Calculated properties

r²SCAN run on Sc2ZrGaO (#123) finished: reflectivity at 450 nm = 55 %, reflectivity at 550 nm = 53 %, reflectivity at 633 nm = 55 %, reflectivity at 650 nm = 55 %